First-principles data

Q³ α-cristobalite SiO₂(101) surface (4.9 SiOH nm⁻²), band of the bend of OH bonded to Si (mixed with the Si-O stretch of OH bonded to Si; motion of the slab's own bonds; the 3rd highest in wavenumber of 3 such; 2 modes per cell) at the reacting site before the step Hf-O-H* + TiCl4 → Hf-O-TiCl3* + HCl (earlier: HfCl4 binds at O-H and loses Cl as HCl, then H2O replaces the grafted group's Cl with OH, releasing HCl (three times)), 1.6 nm² cell by DFT (PBEsol) (remark: not checked against measurements) → absolute IR intensity A per cell (E-field perpendicular to the surface) 71 km/mol
pristine Mo(110), band of the rock of CH3 bonded to Ga and Mo (the higher in wavenumber of 2 such; one mode per cell) at the reacting site after the step GaMe3 → GaMe2* + Me*, 1.1 nm² cell by r2SCAN+rVV10 (remark: not checked against measurements; the product may have lower forms) → absolute IR intensity A per cell (E-field perpendicular to the surface) 0.0 km/mol
β-Si₃N₄(0001) functionalized with NH₂ at 6.0/nm² and NH at 6.0/nm², band of the antisymmetric Si-N stretch of NH bonded to two Si (one mode per cell) at the reacting site after the step N-H* + SiPh(OMe)3 → N-SiPh(OMe)2* + MeOH, 1.5 nm² cell by DFT (PBEsol) (remark: not checked against measurements; the product may have lower forms; rough, from few k-points) → sum of the two in-plane components of the infrared intensity per cell 47 km/mol
bare m-HfO₂(1̄11), band of the antisymmetric deformation of CH3 bonded to Si (6 modes per cell) at the reacting site after the step SiMe3Cl → SiMe3* + Cl*, 1.3 nm² cell by DFT (PBEsol) (remark: not checked against measurements; the product may have lower forms) → absolute IR intensity A per cell (E-field perpendicular to the surface) 5.7 km/mol
hydroxylated α-Al₂O₃(0001) with a bridging OH density of 15.3 nm⁻², band of the O-H stretch of OH bonded to two Al (one mode per cell) at the reacting site after the step O-H* + RuCp2 → O-Ru(C5H5)* + CpH, 1.4 nm² cell by DFT (PBEsol) (remark: not checked against measurements; the product may have lower forms; rough, from few k-points) → sum of the two in-plane components of the infrared intensity per cell 3.3 km/mol
Si(100)-(2×1), with one H on each dimer atom, band of the bend of CH bonded to two C (the 6th highest in wavenumber of 7 such; one mode per cell) at the reacting site after the step Si-H* + CoCp2 → Si-C5H5* + CoH(C5H5), 1.2 nm² cell by DFT (PBEsol) (remark: not checked against measurements; the product may have lower forms; rough, from few k-points) → sum of the two in-plane components of the infrared intensity per cell 7.6 km/mol
OH-terminated amorphous InGaZnO₄ (6.9 OH nm⁻²), band of the rock of CH3 bonded to Al (the lower in wavenumber of 2 such; 2 modes per cell) at the reacting site before the step O-H* + O-AlMe2* → (O)2AlMe* + CH4 (earlier: AlMe3 monomer binds at O-H and loses Me as CH4), 1.2 nm² cell by r2SCAN+rVV10 (remark: not checked against measurements; one small patch, and a learned potential made the glass; noisy force constants) → absolute IR intensity A per cell (E-field perpendicular to the surface) 7.1 km/mol